Calculations on the (100) surface of MoSn5 in I4/mcm (10.7 Å film) with PBEsol yield a near-Fermi-level density of states (DOS, window half-width ≈ 0.2 eV) of 0.609 states/eV per atom.
With mBEEF, we obtain for a (10-10) slab of La1 Mg1 Pd1 in P-62m (19.8 Å film) a near-Fermi-level density of states (DOS, window half-width ≈ 0.2 eV) of 0.816 states/eV per atom.
With HSE06, we obtain for a film, in (100) orientation, of Ga2 La2 Mg1 (about 8 Å thick (on the ordered crystal's own axes), with Si for the outermost Ga) a near-Fermi-level density of states (DOS, window half-width ≈ 0.2 eV) of 0.513 states/eV per atom.
With LDA, we obtain for a (010) slab of N5 Ti1 V1 Zr3 in Imm2 (8.9 Å film) (remark: not the ground state) a near-Fermi-level density of states (DOS, window half-width ≈ 0.2 eV) of 0.558 states/eV per atom and a largest local spin magnetic moment μ_spin of 1.594 μ_B.
With HSE06, we obtain for a film, in (110) orientation, of Al2 Pd1 (about 15 Å thick, with Ga for the outermost Al) a near-Fermi-level density of states (DOS, window half-width ≈ 0.2 eV) of 0.328 states/eV per atom.
With HSE06, we obtain for the (110) surface of MnCoGa in I4mm (8.3 Å film) a near-Fermi-level density of states (DOS, window half-width ≈ 0.2 eV) of 0.199 states/eV per atom, a spin polarisation in the vicinity of the Fermi level of 35.23 % and a largest local spin magnetic moment μ_spin of 3.996 μ_B.
With r²SCAN+SOC, we obtain for a (111) slab of tantalum dihydride (TaH2) in Fm-3m (15.6 Å film) a near-Fermi-level density of states (DOS, window half-width ≈ 0.2 eV) of 0.363 states/eV per atom.
Calculations on the (10-11) surface of Ir3Cu2 in R-3m (6.9 Å film) with r2SCAN yield a near-Fermi-level density of states (DOS, window half-width ≈ 0.2 eV) of 1.018 states/eV per atom.
With BEEF-vdW, we obtain for a film, in (110) orientation, of Ag2 Cu1 Mg1 (about 11 Å thick, with Li for the outermost Ag) (remark: doubtful) a near-Fermi-level density of states (DOS, window half-width ≈ 0.2 eV) of 0.439 states/eV per atom.
With HSE06, we obtain for a film, in (100) orientation, of Ca1 Mg1 Pd1 (about 14 Å thick, with Sn for the outermost Mg) (remark: doubtful) a near-Fermi-level density of states (DOS, window half-width ≈ 0.2 eV) of 0.370 states/eV per atom.
Calculations on elemental manganese (Mn) in R-3m with vdW-DF-cx yield a near-Fermi-level density of states (DOS, window half-width ≈ 0.2 eV) of 1.363 states/eV per atom and a mean magnitude of the group velocity on the Fermi surface of 2.968 10⁵ m/s.
With HSE12s, we obtain for a (11-20) slab of C4 Hf2 Ti1 W1 in R3m (7.9 Å film) a near-Fermi-level density of states (DOS, window half-width ≈ 0.2 eV) of 0.215 states/eV per atom.